Computed values

Zr4N3 in R3m, No. 160, neutral N vacancy (site 3 of 3), zirconium-rich, 28 atoms/cell; LDA (remark: doubtful: it includes the strain energy of another functional's geometry); ΔEf -0.4 eV
TiTa2Ge2 in P4/mbm, No. 127; HSE06; average DOS within approximately ±0.2 eV of the Fermi level 0.228 states/eV per atom
Ti2NiPtGe2 in P-4m2, No. 115; r²SCAN; calculated VBM–CBM gap 0.4 eV
(010) Ag3TeSe4 surface in Pmn21, No. 31, thickness t = 14.5 Å; r²SCAN; mean nearest-neighbour distance 2.584 Å; separation of the film's two opposite outermost atomic planes 11.50 Å; minimum interatomic distance 2.538 Å
Ru2Rh2NiAl5 in P4mm; PET-OMat-S (machine-learned potential); lowest zone-centre optic mode frequency (negative when imaginary) 78.17 cm-1
cadmium(II) iodide in R-3m, No. 166, freestanding sheet, 4 ML; r2SCAN+D3(BJ)-ATM; average electron effective mass 0.54 mₑ
HfPdGe in P31m, No. 157, Bi atom occupying a Ge lattice site (next to 6 Hf and 3 Pd), on 1 of 9 sublattice sites; HSE06; average DOS within approximately ±0.4 eV of the Fermi level 0.220 states/eV per atom
baddeleyite-type titania in P21/c, No. 14, Ge atom occupying an O lattice site (3-fold site), 12.5% Ge-doped; mBEEF; calculated largest eigenvalue gap in the neighborhood of the Fermi level 1.516 eV; calculated energy separation between the highest filled and lowest empty states 0.229 eV; vs lab value: undoped TiO2 (anatase, I41/amd): band gap = 3.18 eV